First-principles data

Crystal  Symmetry  Case  Functional  Remark  Result
orthorhombic FeRh$_2$Al$_8$  Immm  (001) slab, d$_{slab}$ = 10.7 Å  HSE06 hybrid DFT  not the ground state; doubtful  density of states within about 0.2 eV of the Fermi level 0.217 states/eV per atom
Ti5In2Sn  I4/mmm  -  HISS  -  density of states within about 0.2 eV of the Fermi level 0.543 states/eV per atom
trigonal Mg$_2$Pd$_3$Sb  P$\bar{3}$m1  (11$\bar{2}$0) slab, d$_{slab}$ = 9.1 Å  mBEEF  -  density of states within about 0.2 eV of the Fermi level 0.326 states/eV per atom
tetragonal Zr$_5$Ru$_4$Ni  P4/mmm  (101) slab, d$_{slab}$ = 9.5 Å  HISS  doubtful  density of states within about 0.2 eV of the Fermi level 0.465 states/eV per atom
Ir2CoNi  I-4m2  (100) surface, 5.4 Å film  r2SCAN meta-GGA  -  density of states within about 0.2 eV of the Fermi level 1.081 states/eV per atom; spin polarisation near the Fermi level -19.04 %; largest spin moment on one atom 2.162 μB
orthorhombic Y$_6$Rh$_5$Pd  Cmmm  (010) slab, d$_{slab}$ = 14.4 Å  HISS  -  density of states within about 0.2 eV of the Fermi level 0.456 states/eV per atom
tetragonal Gd$_2$AgZn  P4/mmm  -  r2SCAN+SOC  -  density of states within about 0.2 eV of the Fermi level 0.704 states/eV per atom; largest spin moment on one atom 6.933 μB; largest orbital moment on one atom, in size 0.014 μB
CoNi3Si4  Pmc21  (010) surface, 11.3 Å film  r2SCAN meta-GGA  -  density of states within about 0.2 eV of the Fermi level 0.351 states/eV per atom